{"formula": "CuInGa3", "sg": "P2_1/m", "case": "(010) face, film thickness 7.8 Å", "xc": "DFT (PBEsol)", "density of states within about 0.2 eV of the Fermi level [states/eV per atom]": 0.379}